Computed values

compound	space group	system	theory	surface energy γ [J/m²]
KAg2VS4	I-42m	(301) surface	r2SCAN	0.3
YZrRe2Os2	Cmc21, orthorhombic	(113) slab	r2SCAN	2.6